TaV2ZnC2 (P63/mmc)
functional: DFT (r2SCAN)
formation energy from the elements: -0.51 eV/atom

Sc3Te3Se (I4132)
functional: r²SCAN+rVV10
bulk modulus B_0: 53 GPa

AgAuSe (C2/m), (1 1 -1) face
functional: the study of adsorption in HSE06 (starting from r²SCAN's structures)
HSE06-calculated oxygen adsorption energy ΔE_O: 2.85 eV

PaOI3 (Pnma), (1 0 1) face
functional: r²SCAN+rVV10
E_vac − E_VBM: 6.30 eV

half-Heusler ScAuSn (F-43m)
functional: DFT-PBEsol
magnetic moment per atom: 0.00 μ_B/atom

Nb2FeNiSi2 (Pmc21)
functional: DFT (r2SCAN)
computed energy band gap: 0.00 eV

CaCdBe2F8 (I-4m2), (1 0 0) face
functional: DFT (r2SCAN)
E_vac − E_VBM: 9.41 eV

Zn2SiS4 (I-4)
functional: DFT (r2SCAN)
magnetic moment per atom: 0.00 μ_B/atom

LiTa3Ru4 (I4/mmm), (1 0 5) face
functional: DFT (r2SCAN)
surface energy γ: 2.97 J/m^2

Sr9Pb3Ir8O36 (R32)
functional: hybrid DFT (HSE06)
remark: the magnetic order is undecided
magnetic moment per atom: 0.00 μ_B/atom

Na3InSb2 (Ibam)
functional: r²SCAN+rVV10
magnetic moment per atom: 0.00 μ_B/atom

Ge2Si5H2 (Cmcm)
functional: r²SCAN+D4
volume per atom: 18.4 Å^3/atom

LiAlTeSe (Pna21)
functional: HSE06+D3
volume per atom: 24.8 Å^3/atom

TlCu2O4 (I41/a), (2 1 1) face
functional: r²SCAN+U+rVV10
surface energy γ: 1.24 J/m^2

In (Fm-3m)
functional: r²SCAN+rVV10
magnetic moment per atom: 0.00 μ_B/atom

Pd9Zn9Si2 (P2/m)
functional: DFT (r2SCAN)
modulus of rigidity (G): 48 GPa
Young's modulus (Y): 130 GPa